Calculated properties

DFT (PBEsol) gives PtPdNi$_2$SiGe$_3$ (Pm, #6) an energy of formation of -0.5 eV/atom.

BLYP predicts that a neutral Si vacancy (9-fold site) in WRuSi (tungsten ruthenium silicide) (P31m, #157) (27-atom simulation cell) (remark: doubtful: the average over energy may be far from the value at the Fermi level itself, and can even change the other way) has a density of states within about 0.4 eV of the Fermi level of 0.853 states/eV per atom.

optB88-vdW gives a two-dimensional crystal of ZrSnS$_4$ (zirconium tin sulfide) (P2/m, #10) (number of layers: 2) (remark: doubtful: the gap is so narrow that the bands may be crossed or inverted) a computed smallest direct gap of 0.737 eV.

LAK gives In$_2$GeSiO$_7$ (Cm, #8) a computed widest gap near the Fermi level of 3.378 eV and a computed gap between filled and empty levels of 3.378 eV.

DFT (PBE) predicts that N at the O position in scheelite-type calcium selenate (substituted fraction x = 1/16) has a computed widest gap near the Fermi level of 1.777 eV and a computed gap between filled and empty levels of 1.176 eV.

r2SCAN meta-GGA predicts that MgIn$_2$Se$_4$ (magnesium indium selenide) (R$\bar{3}$m, #166) has a computed smallest direct gap of 0.878 eV.

HSE06 hybrid DFT predicts that a two-dimensional crystal of HfSSe (P3m1, #156) (number of layers: 4) has a computed band gap of 1.3 eV.

DFT-LDA gives MgPbO2 (P4mm) a volume of 16 Å³/atom.

DFT (PBE) gives SnGeO4 (Cmmm) a shear modulus (Hill average) of 94.20 GPa and a Young's modulus (Hill average) of 239.2 GPa.

DFT (PBEsol) predicts that intermetallic Au$_3$Cd$_2$ (C2/m, #12) has a volume of 18 Å³/atom.

DFT-LDA gives a Bi$_3$SbSe$_2$Te$_4$(010) slab (Cm, #8) (thickness t = 8.6 Å) a computed smallest direct gap of 0.530 eV.

DFT (PBE) gives a two-dimensional crystal of ZrF$_2$ (zirconium difluoride) an electron affinity of 3.1 eV.

DFT (PBEsol) gives Co2HfSi2 (I4/mmm) a lattice constant a of 3.687 Å, a lattice constant c of 9.520 Å, a density of 9.046 g/cm³, a mean distance to the nearest neighbour of 2.341 Å and a shortest distance between two atoms of 2.213 Å.

DFT (PBE) predicts that Cd at the Ga position in GaTe (gallium telluride) (P$\bar{3}$m1, #164) (substituted fraction x = 1/18) has a density of states within about 0.4 eV of the Fermi level of 0.302 states/eV per atom.

DFT (PBE) predicts that a (10-10) film of GaN (about 14 Å thick, with In for the outermost Ga) has a computed smallest direct gap of 0.600 eV.

PBE+D3(BJ) predicts that a two-dimensional crystal of SnCuO$_2$ (tin copper oxide) (P4mm, #99) (number of layers: 4) has a mean distance to the nearest neighbour of 2.022 Å, a height between the outermost atoms of 14.55 Å and a mean spacing of the layers of 4.334 Å.